Calculated properties

formula & system & functional & remark & result \\
\hline
reaction SiH$_{3}$SiH$_{2}$SiH$_{2}$* → SiH$_{2}$SiH$_{2}$* + SiH$_{3}$* on Si-terminated PtSi(011) (axes b < a < c) & - & harmonic transition-state theory on r2SCAN+rVV10//rev-vdW-DF2 & the same calculation in rev-vdW-DF2 missed its lab check on barriers & base-10 logarithm of the forward reaction rate constant in s⁻¹ at 200 °C 7.5; base-10 logarithm of the forward reaction rate constant in s⁻¹ at 300 °C 8.3; base-10 logarithm of the forward reaction rate constant in s⁻¹ at 400 °C 8.9; 300 °C reverse rate constant per site at unit coverages, log10(k/s⁻¹) -5.3 \\
reaction cyclo[CCHCHCHCH]* → cyclo[CCCHCHCH]* + H* on Mo/Si-terminated tetragonal MoSi2(110) & - & harmonic transition-state theory on optB88-vdW//rev-vdW-DF2 & the same calculation in rev-vdW-DF2 missed its lab check on barriers & base-10 logarithm of the forward reaction rate constant in s⁻¹ at 200 °C 9.9; base-10 logarithm of the forward reaction rate constant in s⁻¹ at 300 °C 10.7; base-10 logarithm of the forward reaction rate constant in s⁻¹ at 400 °C 11.2; 300 °C reverse rate constant per site at unit coverages, log10(k/s⁻¹) 4.3 \\
ring-opening reaction of cyclo[C(CH$_{2}$CH$_{3}$)(O)CHCHCHCH]* to adsorbed CH$_{3}$CH$_{2}$C(O)CHCHCHCH over Ir(111) & - & harmonic transition-state theory on r2SCAN+rVV10//rev-vdW-DF2 & the same calculation in rev-vdW-DF2 missed its lab check on barriers & base-10 logarithm of the forward reaction rate constant in s⁻¹ at 200 °C 6.1; base-10 logarithm of the forward reaction rate constant in s⁻¹ at 300 °C 7.4; base-10 logarithm of the forward reaction rate constant in s⁻¹ at 400 °C 8.4; log10(k$_{rev}$/s⁻¹) at 300 °C 3.6 \\
Rh(CH$_{2}$CHCH$_{2}$)(CH$_{2}$CCH$_{2}$)* → Rh(CH$_{2}$CHCH$_{2}$)* + CH$_{2}$CCH$_{2}$* over the Si-terminated (011) facet of RhSi (MnP-type structure, b < a < c) & - & harmonic transition-state theory on optB88-vdW//rev-vdW-DF2 & the same calculation in rev-vdW-DF2 missed its lab check on barriers & base-10 logarithm of the forward reaction rate constant in s⁻¹ at 200 °C 3.3; base-10 logarithm of the forward reaction rate constant in s⁻¹ at 300 °C 5.0; base-10 logarithm of the forward reaction rate constant in s⁻¹ at 400 °C 6.2; 300 °C reverse rate constant per site at unit coverages, log10(k/s⁻¹) 4.4 \\
dissociation of cyclo[CH(O)CH$_{2}$CH$_{2}$CHCHCH]* into chd* and O* on the Ru(10$\bar{1}$1) surface & chd: 1,3-cyclohexadiene & harmonic transition-state theory on r2SCAN+rVV10//rev-vdW-DF2 & the same calculation in rev-vdW-DF2 missed its lab check on barriers & base-10 logarithm of the forward reaction rate constant in s⁻¹ at 200 °C 8.1; base-10 logarithm of the forward reaction rate constant in s⁻¹ at 300 °C 9.1; base-10 logarithm of the forward reaction rate constant in s⁻¹ at 400 °C 9.9; 300 °C reverse rate constant per site at unit coverages, log10(k/s⁻¹) -1.2 \\
O–Si bond scission in adsorbed SiO on Mo(110) with an O precoverage of 10.7 × 10^14 cm⁻² & 1.12 nm² surface supercell & harmonic transition-state theory on optB88-vdW//rev-vdW-DF2 & the same calculation in rev-vdW-DF2 missed its lab check on clean surfaces' barriers; the layer has a lower arrangement that the search missed; the saddle has no imaginary mode on a rigid slab; the layer rearranges into a higher form than its reference, and a lower one may exist & base-10 logarithm of the forward reaction rate constant in s⁻¹ at 200 °C 4.6; base-10 logarithm of the forward reaction rate constant in s⁻¹ at 300 °C 6.0; base-10 logarithm of the forward reaction rate constant in s⁻¹ at 400 °C 7.0; 300 °C reverse rate constant per site at unit coverages, log10(k/s⁻¹) 4.2 \\
AlHCl* → AlH* + Cl* on Co(0001) & - & harmonic transition-state theory on optB88-vdW//rev-vdW-DF2 & the same calculation in rev-vdW-DF2 missed its lab check on barriers; the saddle is mainly another motion than the bond's breaking & base-10 logarithm of the forward reaction rate constant in s⁻¹ at 200 °C 12.1; base-10 logarithm of the forward reaction rate constant in s⁻¹ at 300 °C 12.1; base-10 logarithm of the forward reaction rate constant in s⁻¹ at 400 °C 12.1; 300 °C reverse rate constant per site at unit coverages, log10(k/s⁻¹) 10.6 \\
dissociation of SiIOC(CH$_{3}$)(CHC(CH$_{3}$)(O))* into acac* and SiI* on Ru/Si-terminated RuSi(110) (CsCl structure) & acac: acetylacetonate & harmonic transition-state theory on rev-vdW-DF2 & this method missed its lab check on barriers & base-10 logarithm of the forward reaction rate constant in s⁻¹ at 200 °C 6.1; base-10 logarithm of the forward reaction rate constant in s⁻¹ at 300 °C 7.1; base-10 logarithm of the forward reaction rate constant in s⁻¹ at 400 °C 7.8; 300 °C reverse rate constant per site at unit coverages, log10(k/s⁻¹) 11.5 \\
the reaction CH3CCH* → CH3CC* + H* on Cu(111) & - & harmonic transition-state theory on RPBE//rev-vdW-DF2 & - & base-10 logarithm of the forward reaction rate constant in s⁻¹ at 200 °C 1.6; base-10 logarithm of the forward reaction rate constant in s⁻¹ at 300 °C 3.9; base-10 logarithm of the forward reaction rate constant in s⁻¹ at 400 °C 5.6; 300 °C reverse rate constant per site at unit coverages, log10(k/s⁻¹) 5.3; log₁₀ of the surface reaction probability per collision from the gas phase at 300 °C -9.2 \\
SiCl$_{3}$CH$_{3}$* → SiCl$_{2}$CH$_{3}$* + Cl* on the Si-terminated tetragonal WSi$_{2}$(112) surface & - & harmonic transition-state theory on rev-vdW-DF2 & this method missed its lab check on barriers & base-10 logarithm of the forward reaction rate constant in s⁻¹ at 200 °C 5.6; base-10 logarithm of the forward reaction rate constant in s⁻¹ at 300 °C 6.8; base-10 logarithm of the forward reaction rate constant in s⁻¹ at 400 °C 7.7; 300 °C reverse rate constant per site at unit coverages, log10(k/s⁻¹) -4.9; log₁₀ of the surface reaction probability per collision from the gas phase at 300 °C -5.8 \\
scission of COOH* into CO$_{2}$* and H* on γ-TiAl(110) terminated by Al & - & harmonic transition-state theory on r2SCAN+rVV10//rev-vdW-DF2 & the same calculation in rev-vdW-DF2 missed its lab check on barriers; the slab's lower magnetic state isn't used & base-10 logarithm of the forward reaction rate constant in s⁻¹ at 200 °C 6.7; base-10 logarithm of the forward reaction rate constant in s⁻¹ at 300 °C 7.8; base-10 logarithm of the forward reaction rate constant in s⁻¹ at 400 °C 8.6; 300 °C reverse rate constant per site at unit coverages, log10(k/s⁻¹) -2.4 \\
scission of surface-bound Al(C$_{2}$H$_{5}$)F$_{2}$ into surface-bound AlF$_{2}$ and C$_{2}$H$_{5}$ on the Al/Ni termination of NiAl(110) & - & harmonic transition-state theory on rev-vdW-DF2 & this method missed its lab check on barriers & base-10 logarithm of the forward reaction rate constant in s⁻¹ at 200 °C 4.1; base-10 logarithm of the forward reaction rate constant in s⁻¹ at 300 °C 5.6; base-10 logarithm of the forward reaction rate constant in s⁻¹ at 400 °C 6.7; 300 °C reverse rate constant per site at unit coverages, log10(k/s⁻¹) 10.5; log₁₀ of the surface reaction probability per collision from the gas phase at 300 °C 0.0 \\
loss of one H atom from adsorbed SiH$_{2}$Cl to the surface, forming SiHCl* and H*, on Si-terminated NiSi$_{2}$(111) & - & harmonic transition-state theory on optB88-vdW//rev-vdW-DF2 & the same calculation in rev-vdW-DF2 missed its lab check on barriers & base-10 logarithm of the forward reaction rate constant in s⁻¹ at 200 °C 4.1; base-10 logarithm of the forward reaction rate constant in s⁻¹ at 300 °C 5.5; base-10 logarithm of the forward reaction rate constant in s⁻¹ at 400 °C 6.5; 300 °C reverse rate constant per site at unit coverages, log10(k/s⁻¹) 6.4 \\
reaction TiI4* + Si* → TiI3* + SiI* on Si-terminated C49-TiSi2(021) (axes a < c < b) & - & harmonic transition-state theory on RPBE//rev-vdW-DF2 & the surface itself rearranges & base-10 logarithm of the per-site forward rate constant in s⁻¹ at 200 °C and unit coverages 11.0; base-10 logarithm of the per-site forward rate constant in s⁻¹ at 300 °C and unit coverages 11.2; base-10 logarithm of the per-site forward rate constant in s⁻¹ at 400 °C and unit coverages 11.4; 300 °C reverse rate constant per site at unit coverages, log10(k/s⁻¹) 6.2 \\
loss of one H atom from adsorbed SiHBr to the surface, forming SiBr* and H*, on Si-terminated TaSi$_{2}$(10$\bar{1}$2) & - & harmonic transition-state theory on r2SCAN+rVV10//rev-vdW-DF2 & the same calculation in rev-vdW-DF2 missed its lab check on barriers; the surface itself rearranges & base-10 logarithm of the forward reaction rate constant in s⁻¹ at 200 °C 12.7; base-10 logarithm of the forward reaction rate constant in s⁻¹ at 300 °C 12.8; base-10 logarithm of the forward reaction rate constant in s⁻¹ at 400 °C 12.9 \\
the reaction CCN* → C2* + N* on Rh(211) & - & harmonic transition-state theory on rev-vdW-DF2 & this method missed its lab check on barriers & base-10 logarithm of the forward reaction rate constant in s⁻¹ at 200 °C -3.1; base-10 logarithm of the forward reaction rate constant in s⁻¹ at 300 °C -0.3; base-10 logarithm of the forward reaction rate constant in s⁻¹ at 400 °C 1.6; 300 °C reverse rate constant per site at unit coverages, log10(k/s⁻¹) -5.4 \\
reaction SiN(C(CH3)(NCH(CH3)2))(CH(CH3)2)* → iPr-amd* + Si* on Ni/Si-terminated NiSi(111) & iPr-amd: N,N'-diisopropylacetamidinate & harmonic transition-state theory on r2SCAN+rVV10//rev-vdW-DF2 & the same calculation in rev-vdW-DF2 missed its lab check on barriers; the barrier may be too low, as DFT didn't follow the whole path & base-10 logarithm of the forward reaction rate constant in s⁻¹ at 200 °C 2.6; base-10 logarithm of the forward reaction rate constant in s⁻¹ at 300 °C 4.4; base-10 logarithm of the forward reaction rate constant in s⁻¹ at 400 °C 5.7; 300 °C reverse rate constant per site at unit coverages, log10(k/s⁻¹) 1.7 \\
reaction Mo((CH3)3CNH2)((CH3)3CN)(NH2)* → Mo((CH3)3CN)(NH2)* + (CH3)3CNH2* on Mo/N-terminated β-Mo2N(001) & - & harmonic transition-state theory on r2SCAN+rVV10//rev-vdW-DF2 & the same calculation in rev-vdW-DF2 missed its lab check on barriers; the saddle is mainly another motion than the bond's breaking & base-10 logarithm of the forward reaction rate constant in s⁻¹ at 200 °C 8.9; base-10 logarithm of the forward reaction rate constant in s⁻¹ at 300 °C 9.9; base-10 logarithm of the forward reaction rate constant in s⁻¹ at 400 °C 10.6 \\
elementary step CH$_{2}$NH* → CHNH* + H* on the Si-terminated (210) surface of TiSi (cell with b < c < a) & - & harmonic transition-state theory on r2SCAN+rVV10//rev-vdW-DF2 & the same calculation in rev-vdW-DF2 missed its lab check on barriers & base-10 logarithm of the forward reaction rate constant in s⁻¹ at 200 °C 7.0; base-10 logarithm of the forward reaction rate constant in s⁻¹ at 300 °C 8.1; base-10 logarithm of the forward reaction rate constant in s⁻¹ at 400 °C 8.9; 300 °C reverse rate constant per site at unit coverages, log10(k/s⁻¹) 8.2; log₁₀ of the surface reaction probability per collision from the gas phase at 300 °C 0.0 \\
the reaction SiBr3CH3* → SiBr3* + CH3* on W(110) & - & harmonic transition-state theory on optB88-vdW//rev-vdW-DF2 & the same calculation in rev-vdW-DF2 missed its lab check on barriers; the path may rise further; only an estimate, as no saddle converged; further bonds break past the saddle & base-10 logarithm of the forward reaction rate constant in s⁻¹ at 200 °C 11.4; base-10 logarithm of the forward reaction rate constant in s⁻¹ at 300 °C 11.6; base-10 logarithm of the forward reaction rate constant in s⁻¹ at 400 °C 11.8; 300 °C reverse rate constant per site at unit coverages, log10(k/s⁻¹) -2.2; log₁₀ of the surface reaction probability per collision from the gas phase at 300 °C 0.0 \\
surface reaction CH$_{2}$NH_ads → CH$_{2}$_ads + NH_ads on Mo$_{5}$Si$_{3}$(110), Si termination & - & harmonic transition-state theory on r2SCAN+rVV10//rev-vdW-DF2 & the same calculation in rev-vdW-DF2 missed its lab check on barriers; a much lower path may exist & base-10 logarithm of the forward reaction rate constant in s⁻¹ at 200 °C -4.6; base-10 logarithm of the forward reaction rate constant in s⁻¹ at 300 °C -1.4; base-10 logarithm of the forward reaction rate constant in s⁻¹ at 400 °C 0.8; 300 °C reverse rate constant per site at unit coverages, log10(k/s⁻¹) -7.3; log₁₀ of the surface reaction probability per collision from the gas phase at 300 °C 0.0 \\
the reaction CH3CH* → CH3* + CH* on Si-terminated HfSi(210) (axes b < c < a) & - & harmonic transition-state theory on rev-vdW-DF2 & this method missed its lab check on barriers & base-10 logarithm of the forward reaction rate constant in s⁻¹ at 200 °C -1.7; base-10 logarithm of the forward reaction rate constant in s⁻¹ at 300 °C 1.1; base-10 logarithm of the forward reaction rate constant in s⁻¹ at 400 °C 3.1; 300 °C reverse rate constant per site at unit coverages, log10(k/s⁻¹) 5.1 \\
surface dissociation step Hf(NH$_{2}$)Cl* + * → Hf(NH)Cl* + H* on Hf/N-terminated HfN(100) & - & harmonic transition-state theory on r2SCAN+rVV10//rev-vdW-DF2 & the same calculation in rev-vdW-DF2 missed its lab check on barriers; the program warned about an electronic state; the barrier may be too low, as DFT didn't follow the whole path & base-10 logarithm of the forward reaction rate constant in s⁻¹ at 200 °C 5.6; base-10 logarithm of the forward reaction rate constant in s⁻¹ at 300 °C 6.9; base-10 logarithm of the forward reaction rate constant in s⁻¹ at 400 °C 7.8; 300 °C reverse rate constant per site at unit coverages, log10(k/s⁻¹) 0.6 \\
reaction Ni(dmap)* → Ni(CH3N(CH2)CH2CH(CH3)O)* + H* on Ni(111) & dmap: 1-dimethylamino-2-propoxide & harmonic transition-state theory on rev-vdW-DF2 & this method missed its lab check on barriers & base-10 logarithm of the forward reaction rate constant in s⁻¹ at 200 °C 1.3; base-10 logarithm of the forward reaction rate constant in s⁻¹ at 300 °C 3.3; base-10 logarithm of the forward reaction rate constant in s⁻¹ at 400 °C 4.6; 300 °C reverse rate constant per site at unit coverages, log10(k/s⁻¹) 2.8 \\